Calculated properties

Compound	Space group	System	Method	Remark	Result
trigonal MgCdS₂	#156	neutral Mg self-interstitial, 32-atom supercell	r²SCAN+D4	-	calculated width of the largest electronic gap close to E_F 1.427 eV; calculated HOMO-LUMO gap 0.941 eV
trigonal HfNi₃Zn₂	#164	-	LDA	-	electronic density of states near the Fermi level (within about 0.4 eV) 0.591 states/eV per atom
Na2LiLu3Rh3Sb3	Imm2	-	r2SCAN	-	CBM effective mass 0.24 m_e
rhombohedral Zr₃N₂ (112̄0)	#160	d_slab = 6.4 Å	PBEsol	-	γ_surf 2.3 J/m2
Ga7AlP6As2	Cmm2	Sn substituting for As, 1 in 4	LDA	doubtful: it includes the strain energy of another functional's geometry	substitution energy 1.6 eV
hexagonal Rh₂Zn₄GeSi	#187	Au atom occupying a Rh lattice site (next to 3 Ge and 8 Zn), on 1 of 8 sublattice sites	BLYP	doubtful: it includes the strain energy of another functional's geometry	substitution energy 1.6 eV
tetragonal Sr₃CaZn₂	#123	-	vdW-DF3-opt1	-	calculated band gap 0.0 eV
monoclinic elemental iodine (I)	#5	substitutional Te (site 3 of 4), on 1 of 24 sublattice sites	r²SCAN0	-	calculated HOMO-LUMO gap 1.424 eV; net spin magnetisation per cell 1 μB; largest on-site spin moment 0.548 μB
cubic Ta₃Ga₂N	#213	-	PBEsol	without LO-TO splitting	highest-frequency Γ mode without LO–TO splitting 646 1/cm
CaFeSn3	I4mm	(100) surface, 4.7 Å film	PBEsol	-	magnetization M 0.4 μB/atom
Fe3Pt2Ni7	P-4m2	-	PBEsol	-	C13 186.9 GPa; C33 322.4 GPa; C44 138.5 GPa; largest on-site spin moment 2.967 μB; Poisson's ratio (Hill) 0.303
tetragonal MgPt₅Pd₂ (100)	#139	d_slab = 5.8 Å	SevenNet-0 (machine-learned potential)	-	γ_surf 1.7 J/m2
monoclinic Al₃NAsSb	#8	neutral N vacancy (site 1 of 2), 36-atom supercell	PBEsol	-	electronic density of states near the Fermi level (within about 0.4 eV) 0.195 states/eV per atom
tetragonal MgLa₂Zn₃Al₄	#115	neutral Al vacancy (site 3 of 3), 30-atom supercell	N12	-	electronic density of states near the Fermi level (within about 0.4 eV) 0.462 states/eV per atom
LuAgTe2	P-3m1	(10-10) surface, 11.1 Å film	HSE12s	-	calculated lowest direct bandgap 1.475 eV
orthorhombic MoPt₂SiGe₂	#26	-	PET-OMAD-S (machine-learned potential)	-	volume 15 Å³/atom
CuAsSe2	Pnma	-	rVV10	-	volume 23 Å³/atom
SrPd2Zn	C2/m	neutral Zn-on-Pd antisite, 36-atom cell	PBEsol	-	electronic density of states near the Fermi level (within about 0.4 eV) 0.348 states/eV per atom
monoclinic Ag₂Ga₂STe₃	#5	neutral S antisite on the Te site (site 1 of 2), 32-atom cell, chemical potentials of the pure elements	MACE-MPA-0 (machine-learned potential)	-	formation energy E_f -0.1 eV
Cu5As2O10	P-1	neutral Cu vacancy (site 3 of 3), 34-atom cell	GAM	-	net spin magnetisation per cell 6.972 μB; largest on-site spin moment 0.541 μB
trigonal Al₃NiPt	#156	-	PBEsol	-	volume 15 Å³/atom
hexagonal pentatitanium trisilicide	-	Co atom occupying a Si lattice site, on 1 of 12 sublattice sites	HSE06	doubtful	substitution energy 2.9 eV
monoclinic InAl₄AsSbP₃	#8	-	PET-OMat-S (machine-learned potential)	-	volume 24 Å³/atom
tetragonal Hf₄NiSi (101)	#124	d_slab = 6.0 Å	HSE06	-	electronic density of states near the Fermi level (within about 0.2 eV) 0.650 states/eV per atom
tetragonal MnFe₃Ni₂ (110)	#99	d_slab = 4.0 Å	PBEsol	-	average nearest-neighbor distance ⟨d_NN⟩ 2.338 Å; slab thickness between the outermost nuclei 2.099 Å; minimum atomic pair distance r_min 2.298 Å
hexagonal Pt₂Si₃	#194	Au atom occupying a Pt lattice site, on 1 of 16 sublattice sites	r2SCAN	-	electronic density of states near the Fermi level (within about 0.4 eV) 0.262 states/eV per atom
tetragonal Ta₅W₄Pd	#123	neutral Ta vacancy (next to 4 Pd, 6 Ta and 4 W), 40-atom supercell	PBEsol	-	electronic density of states near the Fermi level (within about 0.4 eV) 0.707 states/eV per atom
orthorhombic NiSbO₂	#20	neutral Ni antisite on the Sb site, 32-atom supercell	r²SCAN+rVV10	-	electronic density of states near the Fermi level (within about 0.4 eV) 0.123 states/eV per atom; spin polarization P close to the Fermi level -87.48 %; net spin magnetisation per cell 11.02 μB; largest on-site spin moment 1.504 μB
tetragonal PtPd₆Ag	#123	Ni atom occupying a Pt lattice site, on 1 of 4 sublattice sites	PBEsol	-	electronic density of states near the Fermi level (within about 0.4 eV) 1.451 states/eV per atom; spin polarization P close to the Fermi level -10.20 %; largest on-site spin moment 0.923 μB
hexagonal Pt₂Te (0001)	#194	d_slab = 4.3 Å	mBEEF	doubtful: it includes the strain energy of another functional's geometry	γ_surf 2.0 J/m2
Be2HgZnTe4	P3m1	-	PET-MAD-S 1.6 (machine-learned potential)	-	formation energy from the elements -0.4 eV atom⁻¹
Cu4Hg2SnPbSe8	Imm2	-	SevenNet-0 (machine-learned potential)	-	volume 26 Å³/atom